DFT results

* Rb3RhH6 (space group Fm-3m): WC ΔEf -0.34 eV atom⁻¹